First-principles data

Crystal & Case & Theory & Remark & Result \\
\hline
isolated neutral In–Ta diatomic system & lowest state found, head-on (180° c.m. scattering), c.m. energies & scalar-relativistic Hartree-Fock & not checked against measurements & distance of closest approach (at 300 eV) 0.978 Å; distance of closest approach (at 1000 eV) 0.735 Å; distance of closest approach (at 3000 eV) 0.541 Å \\
phosphosilicate glass (P/Si molar ratio 0.125, simulated as Si$_{32}$P$_{4}$O$_{74}$) & reaction Si-O + H2O → Si-OH + H-O of one molecule with one Si-O bond, one 1.65 Å bond screened for low product energy, nearest neighbours 4 O for the attacked Si and 1 P plus 1 Si for the leaving O, whose bond angle is 130° & r²SCAN+rVV10 & the glass is a bond-switching model & zero-point correction to the energy of the molecule beside the bond before it reacts (relative to the free gas and the empty glass) 0.10 eV; zero-point correction to the reaction energy (from the free gas and the empty glass) 0.12 eV \\